First-principles data

PBEsol predicts that the band of the O-H stretch of OH bonded to Si (the lower in wavenumber of 2 such; one mode per cell) at the reacting site after the step O-SiMe3* + Al2Me6 → O-Al2Me5* + SiMe4 (earlier: SiMe3(NMe2) binds at O-H and loses NMe2 as HNMe2) on α-cristobalite SiO2(101) with 4.9 single silanols per nm² (1.6 nm² cell) (remark: not checked against measurements; the product may have lower forms) has an infrared intensity I⊥ (per cell, field perpendicular to the surface plane) of 21 km/mol.